Calculated properties

With HISS, we obtain for In on Hf's site near the interface of amorphous HfO2 on amorphous InGaZn4O7 (1.1 Å into the amorphous HfO2 from interface 2, at a site bonded to 6 O) (remark: one site in one model; a metastable level in HSE06; involves a charge at which the stack's own anions bond to each other; the same calculation in HSE06 missed its lab check) a transition level above valence band of amorphous InGaZn4O7 (+1/0) of 2.14 eV.
Calculations on fluorine interstitial near the heterointerface of an amorphous Al₂O₃ film on amorphous InGaZn₄O₇ (site in a-Al₂O₃ at 5.3 Å from interface no. 1, coordinated by 2 Al in the +1 state and by 1 Al in the -1 state) with HSE06 (remark: one site in one model; a metastable level; the glass itself may hold the carrier; includes a wider rearrangement of the stack; its depth differs with its charge; this method missed its lab check) yield a transition level above valence band of amorphous InGaZn4O7 (0/-1) of 0.94 eV, a transition level below conduction band of amorphous InGaZn4O7 (0/-1) of 1.53 eV, a transition level above valence band of amorphous Al2O3 (0/-1) of 1.09 eV and a transition level below conduction band of amorphous Al2O3 (0/-1) of 4.35 eV.